Computed values

r2SCAN-D4//ωB97X-D3(BJ) predicts that Cl atom loss from gaseous TeCl(NCO) to form Te(NCO) (remark: not checked against measurements) has a bond dissociation energy at 0 K of 2.57 eV.